First-principles data

Compound; Space group; Theory; Remark; Result
Ga₂In₃Mg₂; P1̄, no. 2; r²SCAN; -; "electrons per atom (filled shells, In 5s) 1.2; band centre from the Fermi level (filled shells, In 5s) -5.38 eV; electrons per atom (filled shells, In 5p) 2.2; band centre from the Fermi level (filled shells, In 5p) -3.38 eV; electrons per atom (filled shells, Ga 4s) 1.3; band centre from the Fermi level (filled shells, Ga 4s) -6.45 eV"
AgPt₄Si₃Sr₂; P4̄m2, no. 115; r²SCAN; -; "interband ε2 (3 eV) 8.5; interband ε2 (5 eV) 5.1"
Ge₃Ni₂Sc; I4/mmm, no. 139; r²SCAN; -; "mean Bader charge (Sc) 1.63 e; mean Bader charge (Ni) -0.51 e; mean Bader charge (Ge) -0.20 e"
Br₆In₂Sn; R3, no. 146; r²SCAN+rVV10; -; formation energy -0.86 eV/atom
CoRe₂O₈·4H₂O; P1̄, no. 2; r²SCAN+U+rVV10; -; volume 11.0 Å³/atom
C₆H₈N₂O₄S; P2₁/m, no. 11; r²SCAN+rVV10 shifted to the HSE06 gap; -; "onset of direct absorption at 1 per μm 4.66 eV; calculated onset above band gap 0.05 eV; onset of direct absorption at 10 per μm 4.66 eV; direct absorption at 589 nm 0.00 per μm; efficiency of an ideal solar cell 0.5 μm thick by direct absorption 0.0 %"
AgFrHfTe₃; P2₁/m, no. 11; r²SCAN+rVV10; -; formation energy -0.91 eV/atom
Pd₇Ru; Fm3̄m, no. 225; r²SCAN; -; "permittivity at 633 nm (ε1) -20; permittivity at 633 nm (ε2) 21"
Al₃F₁₂Fr₂Li; R3̄m, no. 166; r²SCAN; -; "electrons per atom (filled shells, Al 3p) 0.5; band centre from the valence band top (filled shells, Al 3p) -3.55 eV; electrons per atom (filled shells, F 2p) 5.7; band centre from the valence band top (filled shells, F 2p) -1.76 eV"
LiAgAl2Te4; I-4; r²SCAN+rVV10; -; hydrostatic bulk modulus 39.7 GPa
Co₃CrMn₄; P4/mmm, no. 123; r²SCAN; -; "wavelength (dip in reflectance) 610 nm; reflectance (dip in reflectance) 50 %"
O₆PdPoRa; P312, no. 149; r²SCAN shifted to the HSE06 gap; -; "onset of direct absorption at 1 per μm 3.31 eV; calculated onset above band gap 0.34 eV; onset of direct absorption at 10 per μm 3.54 eV; direct absorption at 589 nm 0.00 per μm; efficiency of an ideal solar cell 0.5 μm thick by direct absorption 2.5 %"
Al₂FeTi₂; I4₁/amd, no. 141; r²SCAN; -; "mean Bader basin volume (Ti) 11.7 Å³; mean Bader basin volume (Fe) 24.5 Å³; mean Bader basin volume (Al) 15.2 Å³"
In₂Sc₃Se₆; C2/m, no. 12; r²SCAN+rVV10; metallic, and in good metals electrons carry most of the heat; "bulk over shear modulus 1.53; longitudinal sound speed 4.10 km/s; transverse sound speed 2.42 km/s; mean sound speed 2.68 km/s; Debye temperature 272 K; minimum lattice thermal conductivity 0.58 W/(m K)"
Na2PbHf3O8; R3m; r²SCAN; -; "electron mass (in the ab plane) 1.9 m_e; electron mass (along c) 1.7 m_e"
ScHfNi2Ga4; Amm2; r²SCAN; -; bulk modulus 137 GPa
NiS₃Ta; P2₁/m, no. 11; r²SCAN+rVV10; -; elastic constant (C46) 1.3 GPa
NiRh₂Ta; P4/mmm, no. 123; r²SCAN; -; "mean Bader basin volume (Ta) 12.2 Å³; mean Bader basin volume (Ni) 11.5 Å³; mean Bader basin volume (Rh) 15.6 Å³"
La2Cu2Zn3; C2/m; r²SCAN; -; "states at the Fermi level per eV per atom of its element (La 5d) 1.25; states at the Fermi level per eV per atom of its element (La 4f) 0.12; states at the Fermi level per eV per atom of its element (Cu 3d) 0.081; states at the Fermi level per eV per atom of its element (Zn 3d) 0.009"
CrLa₂O₆Zn; P1̄, no. 2; r²SCAN+U; -; volume 11.9 Å³/atom
La2MoCrC3; Cm; r²SCAN; -; "elastic constant (C11) 203 GPa; elastic constant (C12) 104 GPa; elastic constant (C13) 70.6 GPa; elastic constant (C22) 170 GPa; elastic constant (C23) 48.0 GPa; elastic constant (C33) 237 GPa"
LiAcOI2; P4/nmm; HSE06; -; "calculated least direct gap 4.26 eV; calculated band gap with spin-orbit coupling 3.91 eV; calculated least direct gap with spin-orbit coupling 3.91 eV"
AlC₃NH₈Cl₂; P1̄, no. 2; r²SCAN+rVV10; -; formation energy -0.55 eV/atom
CGe₃La₅; P6₃/mcm, no. 193; r²SCAN; -; "unscreened plasma energy of free electrons 1.44 eV; least unscreened plasma energy over polarisations 1.02 eV; lowest plasmon 12.96 eV; sunlight absorbed by an opaque piece 53 %; daylight through a 10 nm film 27 %; width of hyperbolic range 0.00 eV"